compound; system; theory; spin population on Ru
[Ru(CH2N5)(CH3N5)(OH)2(H2O)2] species in an aqueous medium; "octahedral, doublet, ligand bound by 2 ring N, protonated at ring N; ligand, in any protonation state: 5-aminotetrazolate"; ωB97M-V/SMD//B3LYP-D4 with no outer waters; 0.86